GGA-PBEsol predicts that a 2D sheet of ordered W0.5Mo0.5Te2 (-1% in-plane biaxial strain) has a ⟨dNN⟩ of 2.721 Å, a vertical distance between the top and bottom atoms of 4.168 Å, a shortest Te nearest-neighbour distance of 2.685 Å and a d_max from Te to its first coordination shell of 2.793 Å.